First-principles data

With PBE+D3(BJ), we obtain for Mo1 Se1 Te1 (space group #187) (remark: without LO-TO splitting) a highest phonon wavenumber at q = 0 (without LO–TO splitting) of 337 1/cm.
Calculations on Ag1 Ga1 Se1 Te1 (space group #123) with PET-OMAD-S (machine-learned potential) (remark: without LO-TO splitting) yield a highest phonon wavenumber at q = 0 (without LO–TO splitting) of 165 1/cm.